formula  symmetry  theory  result
Tl3NpPu2Te6  C2/m  r2SCAN+rVV10 shifted to the HSE06 gap  refractive index at 589 nm (at 45° from b) 3.04; refractive index at 589 nm (at 21° from c) 3.14; refractive index at 589 nm (at 44° from a) 3.30
C12H24N2O6S2V  #1  r2SCAN+rVV10 shifted to the HSE06 gap  refractive index at 589 nm (at 56° from a) 1.62; refractive index at 589 nm (at 40° from b) 1.70; refractive index at 589 nm (at 37° from a) 1.73
Ba2PdCl6 (barium palladium chloride)  #14  r2SCAN+rVV10 shifted to the HSE06 gap  refractive index at 589 nm (at 34° from c) 1.89; refractive index at 589 nm (along b) 1.92; refractive index at 589 nm (at 34° from a) 1.96
Nd5As2O10Cl  #12  r2SCAN shifted to the HSE06 gap  refractive index at 589 nm (at 7° from c) 1.99; refractive index at 589 nm (along b) 2.05; refractive index at 589 nm (nearly perpendicular to the bc plane) 2.07
Tl3NpF7 (thallium neptunium fluoride)  #8  r2SCAN shifted to the HSE06 gap  refractive index at 589 nm (nearly perpendicular to the bc plane) 1.69; refractive index at 589 nm (along b) 1.72; refractive index at 589 nm (at 3° from c) 1.74
Tl2UO2F4  #12  r2SCAN+rVV10 shifted to the HSE06 gap  refractive index at 589 nm (at 32° from c) 1.83; refractive index at 589 nm (along b) 1.85; refractive index at 589 nm (at 35° from a) 2.00
K3Mo(PO4)2  #164  r2SCAN+U shifted to the HSE06 gap  refractive index at 589 nm (across c) 1.75; refractive index at 589 nm (along c) 1.74
Ti2Si2O7  #12  r2SCAN+U shifted to the HSE06 gap  refractive index at 589 nm (perpendicular to the ab plane) 1.83; refractive index at 589 nm (along b) 1.85; refractive index at 589 nm (along a) 1.89
YNb(PO4)2(SO4)  #9  r2SCAN shifted to the HSE06 gap  refractive index at 589 nm (along b) 1.71; refractive index at 589 nm (at 3° from c) 1.72; refractive index at 589 nm (nearly perpendicular to the bc plane) 1.76
RbNa2CeF6 (rubidium sodium cerium fluoride)  #146  r2SCAN+U shifted to the HSE06 gap  refractive index at 589 nm (across c) 1.43; refractive index at 589 nm (along c) 1.42
Sr2NiHfS5 (strontium nickel hafnium sulfide)  #36  r2SCAN shifted to the HSE06 gap  refractive index at 589 nm (along a) 3.09; refractive index at 589 nm (along b) 2.71; refractive index at 589 nm (along c) 2.62
Na3Pm2AcS6 (sodium promethium actinium sulfide)  #12  r2SCAN+rVV10 shifted to the HSE06 gap  refractive index at 589 nm (perpendicular to the ab plane) 2.24; refractive index at 589 nm (along b) 2.37; refractive index at 589 nm (along a) 2.37
CsMgPuSe3 (cesium magnesium plutonium selenide)  #63  r2SCAN+rVV10 shifted to the HSE06 gap  refractive index at 589 nm (along a) 2.25; refractive index at 589 nm (along b) 2.07; refractive index at 589 nm (along c) 2.18
Rb3Nb2S11 (rubidium niobium sulfide)  #14  r2SCAN+rVV10 shifted to the HSE06 gap  refractive index at 589 nm (at 42° from c) 2.48; refractive index at 589 nm (along b) 2.55; refractive index at 589 nm (at 27° from a) 2.63
OsO2F3  #7  r2SCAN+rVV10 shifted to the HSE06 gap  refractive index at 589 nm (nearly perpendicular to the bc plane) 2.15; refractive index at 589 nm (at 6° from c) 2.28; refractive index at 589 nm (along b) 2.31
WMoSe2S2  #164  r2SCAN+rVV10 shifted to the HSE06 gap  refractive index at 589 nm (across c) 4.99; refractive index at 589 nm (along c) 3.24
MnInIBr2  #11  r2SCAN+U+rVV10 shifted to the HSE06 gap  refractive index at 589 nm (at 25° from a) 2.28; refractive index at 589 nm (along b) 2.38; refractive index at 589 nm (at 14° from c) 2.45
NaLi3FeH6 (sodium lithium iron hydride)  #166  r2SCAN shifted to the HSE06 gap  refractive index at 589 nm (across c) 1.82; refractive index at 589 nm (along c) 1.81
C16H16N2O2S  P-1  r2SCAN+rVV10 shifted to the HSE06 gap  refractive index at 589 nm (at 43° from b) 1.59; refractive index at 589 nm (at 44° from c) 2.04; refractive index at 589 nm (at 38° from a) 2.12
MgNiO3 (magnesium nickel oxide)  #62  r2SCAN+U shifted to the HSE06 gap  refractive index at 589 nm (along a) 4.60; refractive index at 589 nm (along b) 3.48; refractive index at 589 nm (along c) 3.76
NiSi64 (nickel silicide)  #166  r2SCAN shifted to the HSE06 gap  refractive index at 589 nm (across c) 3.94; refractive index at 589 nm (along c) 3.88
RbK3Cd2Sn2 intermetallic  #6  r2SCAN shifted to the HSE06 gap  refractive index at 589 nm (at 37° from c) 2.53; refractive index at 589 nm (along b) 4.40; refractive index at 589 nm (at 51° from a) 5.10
ZnMn2GeO6  R3  r2SCAN+U shifted to the HSE06 gap  refractive index at 589 nm (across c) 3.56; refractive index at 589 nm (along c) 3.24
Sr2VMoO6 (strontium vanadium molybdenum oxide)  #67  r2SCAN+U shifted to the HSE06 gap  refractive index at 589 nm (along a) 0.64; refractive index at 589 nm (along b) 2.79; refractive index at 589 nm (along c) 0.77
CrSiTe3  R-3  r2SCAN+rVV10 shifted to the HSE06 gap  refractive index at 589 nm (across c) 4.12; refractive index at 589 nm (along c) 3.45
KZn2(HPO4)(PO4)  #2  r2SCAN shifted to the HSE06 gap  refractive index at 589 nm (at 38° from c) 1.53; refractive index at 589 nm (at 29° from a) 1.54; refractive index at 589 nm (at 40° from b) 1.55
GeAs2Te4  #166  r2SCAN+rVV10 shifted to the HSE06 gap  refractive index at 589 nm (across c) 4.42; refractive index at 589 nm (along c) 5.20
Li2USe3  Cmmm  r2SCAN shifted to the HSE06 gap  refractive index at 589 nm (along a) 2.52; refractive index at 589 nm (along b) 2.30; refractive index at 589 nm (along c) 2.53
SbOBr  C2/m  r2SCAN+rVV10 shifted to the HSE06 gap  refractive index at 589 nm (at 36° from c) 2.10; refractive index at 589 nm (along b) 2.26; refractive index at 589 nm (at 17° from a) 2.57
BaSrVS4 (barium strontium vanadium sulfide)  #11  r2SCAN+rVV10 shifted to the HSE06 gap  refractive index at 589 nm (at 12° from b) 1.81; refractive index at 589 nm (at 12° from a) 2.18; refractive index at 589 nm (at 14° from c) 2.42
TiTa3O6  R-3  r2SCAN+U shifted to the HSE06 gap  refractive index at 589 nm (across c) 3.22; refractive index at 589 nm (along c) 2.90
FeAl2I8 (iron aluminum iodide)  #12  r2SCAN+U+rVV10 shifted to the HSE06 gap  refractive index at 589 nm (along b) 2.04; refractive index at 589 nm (at 35° from a) 2.13; refractive index at 589 nm (at 38° from c) 2.15